Simulation summary

1. CH3CH(CH3)NCHCH3 adsorbed on Al-terminated Ni2Al3(10-11): rev-vdW-DF2 ΔE_ZPE upon adsorption 0.03 eV, Bader charge on the adsorbate (net) -1.57 e, adsorption-induced work function change at a coverage of one adsorbate per 1.21 nm² -0.30 eV, upper end of the adsorbate's harmonic vibrational spectrum 3027 cm⁻¹